HSE06 hybrid DFT run on Al1 Mo1, (100) thin film, about 8 Å thick, with Pt for the outermost Al finished: theoretical band gap = 0.0 eV
optB88-vdW run on NbWSSe3 (Pmn21) finished: theoretical band gap = 0.0 eV